DFT results

H interstitial in an amorphous In-Ga mixed oxide (In:Ga = 1:1 by moles of metal), 180-atom sample no. 8 by HSE06 + transition-state theory with r2SCAN prefactors (remark: a learned potential made the glass; the activation energy is too high, to judge by measurements) → log10 of the diffusion prefactor in cm²/s (charge +1, 100 to 400 °C) -1.0
interstitial H in amorphous In-Ga-Zn oxide (In:Ga:Zn = 2:1:1), 171-atom sample no. 8 by HISS + transition-state theory with r2SCAN prefactors (remark: a learned potential made the glass; the activation energy is too high, to judge by measurements) → log10 of the diffusion prefactor in cm²/s (charge +1, 100 to 400 °C) -1.8
hydrogen interstitial (H_i) in a-InGaZnO₄ quenched at a rate of 270 K/ps, 168-atom sample no. 3 by r2SCAN + transition-state theory (remark: a learned potential made the glass; the activation energy is too high, to judge by measurements) → log10 of the diffusion prefactor in cm²/s (charge +1, 100 to 400 °C) -1.1
interstitial H in amorphous In-Ga-Zn oxide (In:Ga:Zn = 4:2:3), 168-atom sample no. 5 by r2SCAN + transition-state theory (remark: a learned potential made the glass; the activation energy is too high, to judge by measurements) → log10 of the diffusion prefactor in cm²/s (charge +1, 100 to 400 °C) -0.7
oxygen vacancy in 3:2:1 amorphous In-Ga-Zn oxide (In:Ga:Zn cation ratio), 174-atom sample no. 8 by HISS + transition-state theory with r2SCAN prefactors (remark: a learned potential made the glass; not checked against measurements) → log10 of the diffusion prefactor in cm²/s (charge +2, 100 to 400 °C) -1.0